Calculated properties

an O vacancy near the interface of HfSiO4 on Si(001), 7.1 Å into the amorphous HfSiO4 from interface 1, the upper (001) face of Si against HfSiO4, total charge +1, reaction: H in the O vacancy → the vacancy + H on a nearby anion | HISS + transition-state theory with a kT/h prefactor (remark: one path at one site in one model; the products have a lower arrangement; not checked against measurements) | decadic logarithm of the ZPVE-corrected rate constant of the reverse reaction in s⁻¹ at 125 °C 7.3 | decadic logarithm of the ZPVE-corrected rate constant of the reverse reaction in s⁻¹ at 400 °C 9.8
near-interface Ge dangling bond (back bonds: 2 Ge, 1 O) in GeO$_{2}$ on Ge(001), 0.9 Å into the Ge from interface 1, total charge 0, reaction: Ge-H + NH3 → Ge-NH2 + H2 | HSE06 + transition-state theory with a kT/h prefactor (remark: one path at one site in one model; the bonds that change differ from those named; an end point may not be fully relaxed; may include a change elsewhere in the stack; more than one step, with one saddle converged; not checked against measurements) | decadic logarithm of the ZPVE-corrected rate constant of the reverse reaction in s⁻¹ at 125 °C -11.1 | decadic logarithm of the ZPVE-corrected rate constant of the reverse reaction in s⁻¹ at 400 °C -1.0
V_O defect in the vicinity of the polar-face 4H-SiC/nitrided SiO$_{2}$ interface, 0.6 Å into the amorphous SiO2 from interface 2, the C face, (000-1), of 4H-SiC against nitrided SiO2, total charge 0, reaction: Si-C + H2O → Si-OH + H-C | HSE06 + transition-state theory with a kT/h prefactor (remark: one path at one site in one model; an end point may not be fully relaxed; may include a change elsewhere in the stack; not checked against measurements) | decadic logarithm of the ZPVE-corrected rate constant of the reverse reaction in s⁻¹ at 125 °C -12.3 | decadic logarithm of the ZPVE-corrected rate constant of the reverse reaction in s⁻¹ at 400 °C -1.8
SiO$_{2}$/Si(001) interface (model 2), Si dangling bond (backed by three Si, a centre of the Pb family) near the interface, 1.2 Å into the Si from interface 2, total charge 0, reaction: Si-H + NH3 → Si-NH2 + H2 | r2SCAN + transition-state theory with a kT/h prefactor (remark: one path at one site in one model; the bonds that change differ from those named; the products have a lower arrangement; not checked against measurements) | decadic logarithm of the ZPVE-corrected rate constant of the reverse reaction in s⁻¹ at 125 °C 6.0 | decadic logarithm of the ZPVE-corrected rate constant of the reverse reaction in s⁻¹ at 400 °C 9.1